LaBi2 [Cmce] was studied in PBEsol, where its formation energy equals -0.75 eV per atom.